Compound  Symmetry  Case  Functional  Volume [Å^3/atom]
copper zinc selenide CuZnSe2  R3m, no. 160  -2% equibiaxial strain in (0001)  r²SCAN  20.9